Calculated properties

rev-vdW-DF2 run on WTeSe (space group R3m) finished: total magnetic moment per atom = 0.00 μB/atom